Simulation summary

1. 4H-SiC (P63mc), Cl on C's site next to interstitial F, on the quasi-cubic site of C, net spin 0 μB at charge +2 and 1 μB at charge +1: HSE (remark: such barriers missed their lab check, and real ones can be far lower) hole capture barrier E$_b$ (classical, CCD, initial charge state q = +1) 1.35 eV, activation barrier for capture of a hole at charge +1, Marcus model 1.62 eV
2. Si(100)-(2×1), with one H on each dimer atom, reaction Si-H* + Zr(NEtMe)4 → Si-Zr(NEtMe)3* + HNEtMe (ligand exchange on a hydrogen-ended surface), 1.18 nm² cell: r2SCAN+rVV10 (remark: its k-points omit Γ, so the gap may be too wide) pre-reaction HOMO level of the slab relative to E$_{vac}$ -5.26 eV, position of the initial slab's lowest empty electronic state relative to E$_{vac}$ -3.56 eV, top of the slab's occupied states referenced to vacuum after the step once any gaseous product has left -4.32 eV, slab LUMO energy relative to vacuum after the reaction step (any gaseous product removed) -2.64 eV
3. amorphous In-Ga-Zn oxide (In:Ga:Zn = 1:3:2), O atom (bonded to 2 Ga and 2 Zn; 3.58 Å from the defect) at an O vacancy (charge 0; the missing O was bonded to 1 In, 2 Ga and 1 Zn; nearest metals In at 1.6 Å, Ga at 2.0 Å, Zn at 2.1 Å, Ga at 2.2 Å and Zn at 3.6 Å): r²SCAN (remark: such values missed their lab check; a learned potential made the glass) ¹⁷O NMR quadrupolar coupling parameter C_Q 2.99 MHz, quadrupolar asymmetry parameter η$_Q$ 0.27
4. dissociation of adsorbed Zr(CH$_3$O)(CH$_3$) into adsorbed Zr(CH$_3$O) and CH$_3$ on Si-terminated ZrSi$_2$(021) (lattice parameters c < a < b): harmonic transition-state theory on optB88-vdW//rev-vdW-DF2 (remark: the same calculation in rev-vdW-DF2 missed its lab check on barriers) log10 of the forward rate coefficient in s⁻¹ at 200 °C 10.2, log10 of the forward rate coefficient in s⁻¹ at 300 °C 10.6, log10 of the forward rate coefficient in s⁻¹ at 400 °C 11.0, log10 of the reverse rate constant in s⁻¹ at 300 °C, per site at unit coverages 4.3